Within PET-MAD-S 1.6 (machine-learned potential), the (110) face of Y4AuAl3 (space group P4/mmm) (7.6 Å thick) is found to have an E_surf of 1.17 J m-2.
The (11-20) face of KScSe2 (space group P-3m1) (13.7 Å thick) was studied in PET-OMat-S (machine-learned potential), where its E_surf equals 0.42 J m-2.
Within SG4, the (10-10) face of CaMgIn (space group P-62m) (13.8 Å thick) (remark: doubtful: it includes the strain energy of another functional's geometry) is found to have an E_surf of 0.93 J m-2.
The (100) surface of Rb5Au3O2 (space group Pbam) (11.0 Å film) was studied in HSE, where its E_surf equals 0.23 J m-2.